Computed values

crystal  symmetry  case  method  remark  result
CdSb<sub>2</sub>S<sub>4</sub>  R-3m, rhombohedral  -  r2SCAN+D3(BJ)  -  hole conductivity effective mass (directional harmonic mean) 1.169 m₀
C2N2O6S2  C2/c  at 3 GPa  rVV10  doubtful  hole conductivity effective mass (directional harmonic mean) 5.811 m₀
NaLiBeGeSe<sub>4</sub>  I-4, tetragonal  uniaxial [001] strain of +0.5%  PBEsol  -  hole conductivity effective mass (directional harmonic mean) 0.643 m₀; E<sub>strain</sub> 0.019 meV atom⁻¹; uniaxial stress σ (positive in tension) 0.064 GPa
FeNb<sub>2</sub>S<sub>6</sub>  Cm, monoclinic  -  rVV10  doubtful  hole conductivity effective mass (directional harmonic mean) 2.138 m₀
Na<sub>2</sub>YScTe<sub>4</sub>  P2/m, monoclinic  -  vdW-DF-C09  -  hole conductivity effective mass (directional harmonic mean) 0.291 m₀
C18H10Cl2  P-1  -  rVV10  doubtful: two programs disagree under rVV10  hole conductivity effective mass (directional harmonic mean) 3.403 m₀
CaMgMo<sub>2</sub>N<sub>6</sub>  P1, triclinic  -2% biaxial strain parallel to (010)  SCAN  -  hole conductivity effective mass (directional harmonic mean) 1.234 m₀
T-phase BiFeO<sub>3</sub>  -  uniaxial [100] strain of +1.5%  rev-vdW-DF2  doubtful  hole conductivity effective mass (directional harmonic mean) 1.106 m₀
C<sub>4</sub>H<sub>4</sub>N<sub>6</sub>O<sub>5</sub>  P2<sub>1</sub>/c, monoclinic  -  HISS+SOC  doubtful  hole conductivity effective mass (directional harmonic mean) 3.908 m₀
BeSe  P-3m1  on the lattice of BeS  rev-vdW-DF2  -  hole conductivity effective mass (directional harmonic mean) 0.434 m₀
CdZn<sub>6</sub>Se<sub>7</sub>  R3m, rhombohedral  -  r2SCAN+SOC  -  hole conductivity effective mass (directional harmonic mean) 0.397 m₀
Ca<sub>3</sub>CdS<sub>4</sub>  Pmmm, orthorhombic  -  r2SCAN  doubtful  hole conductivity effective mass (directional harmonic mean) 0.786 m₀
Sr<sub>3</sub>Bi<sub>2</sub>Se<sub>6</sub>  R-3m, rhombohedral  -  rev-vdW-DF2  -  hole conductivity effective mass (directional harmonic mean) 0.562 m₀
CuAl<sub>2</sub>PSe<sub>2</sub>  I-4m2, tetragonal  -  r2SCAN  -  hole conductivity effective mass (directional harmonic mean) 0.550 m₀
alpha-PbO2-type MgH<sub>2</sub>  -  uniaxial [010] strain of -0.8%  r2SCAN+D4  -  hole conductivity effective mass (directional harmonic mean) 1.134 m₀; E<sub>strain</sub> 0.198 meV atom⁻¹; uniaxial stress σ (positive in tension) -0.645 GPa
CaSn<sub>2</sub>O<sub>5</sub>  C2/c, monoclinic  -  AK13  -  hole conductivity effective mass (directional harmonic mean) 2.375 m₀
RuO<sub>4</sub>  C2/c, monoclinic  -  HSE06+D3  doubtful  hole conductivity effective mass (directional harmonic mean) 4.371 m₀
Cd5ZnS2Te4  Cm  -  r2SCAN  -  hole conductivity effective mass (directional harmonic mean) 0.247 m₀
Hf2SnS4Se2  P3m1  at 2 GPa  r2SCAN+rVV10  -  hole conductivity effective mass (directional harmonic mean) 0.335 m₀
Sr<sub>2</sub>TiPtO<sub>6</sub>  I4/m, tetragonal  -  r2SCAN  doubtful  hole conductivity effective mass (directional harmonic mean) 1.853 m₀
BaHSeI  P6<sub>3</sub>mc, hexagonal  keeping the BaHSI lattice  PBEsol  doubtful  hole conductivity effective mass (directional harmonic mean) 1.886 m₀
Sr9Te2SeC9  P-62m  -  rSCAN  -  hole conductivity effective mass (directional harmonic mean) 0.662 m₀
Sc<sub>2</sub>YAlN<sub>4</sub>  Cm, monoclinic  -  HLE17  -  hole conductivity effective mass (directional harmonic mean) 0.490 m₀
Be4Hg3S6Se  R3m  -  r2SCAN  -  hole conductivity effective mass (directional harmonic mean) 0.593 m₀
Na<sub>4</sub>K<sub>2</sub>I<sub>5</sub>Cl  C2/m, monoclinic  [010], [001] shear strain component = +3.6%  PBEsol  -  hole conductivity effective mass (directional harmonic mean) 0.903 m₀; E<sub>strain</sub> 1.064 meV atom⁻¹; shear stress 0.280 GPa
CdSnSeTe  P6<sub>3</sub>mc, hexagonal  -  LDA  -  hole conductivity effective mass (directional harmonic mean) 0.283 m₀
Rb<sub>2</sub>MgCdF<sub>6</sub>  Fm-3m, cubic  +2% biaxial strain parallel to (001)  HLE16  doubtful  hole conductivity effective mass (directional harmonic mean) 4.880 m₀
HgZn3Se2Te2  R3m  -  AK13  -  hole conductivity effective mass (directional harmonic mean) 0.344 m₀
Ga<sub>2</sub>Al<sub>5</sub>P<sub>4</sub>As<sub>3</sub>  R3m, rhombohedral  +1.5% biaxial strain parallel to (10-10)  PBEsol  -  hole conductivity effective mass (directional harmonic mean) 0.221 m₀; E<sub>strain</sub> 4.594 meV atom⁻¹; mean biaxial stress (tension positive) 2.305 GPa
Zr<sub>3</sub>Pt<sub>2</sub>NiGe<sub>3</sub>  P3m1, trigonal  keeping the Ti<sub>3</sub>Pt<sub>2</sub>NiGe<sub>3</sub> lattice  PBEsol  -  hole conductivity effective mass (directional harmonic mean) 0.802 m₀
In<sub>3</sub>Al<sub>3</sub>P<sub>4</sub>As<sub>2</sub>  P3m1, trigonal  +3% biaxial strain parallel to (0001)  MS0  -  hole conductivity effective mass (directional harmonic mean) 0.263 m₀; E<sub>strain</sub> 20.22 meV atom⁻¹; mean biaxial stress (tension positive) 4.429 GPa
P2SSe2  C2/m  at 0.5 GPa  mTASK  -  hole conductivity effective mass (directional harmonic mean) 0.300 m₀